{"formula": "bare GaSb(110)", "case": "reaction PH3(g) → PH2* + H* (dissociative adsorption; PH2 goes to the Ga atom and H to the Sb atom) at two bonded surface atoms (bare Ga and bare Sb), 1.58 nm² slab cell", "xc": "HSE06-D3(BJ)//r2SCAN+rVV10", "remark": "r2SCAN+rVV10 missed its lab check on barriers", "ΔE‡ (from the adsorbed state) [eV]": 1.53, "transition state energy with respect to the isolated reactants [eV]": 0.57, "reverse barrier [eV]": 0.73}
{"formula": "an extra Be atom in amorphous W64B20N16", "case": "relaxed from the largest voids, mean over sites", "xc": "r2SCAN", "remark": "a learned potential made the glass", "local magnetic moment of Be at the transition state of the lowest-barrier jump [Bohr magnetons]": 0, "first-neighbor distance of Be at the saddle of the hop with the lowest activation energy [angstrom]": 1.66}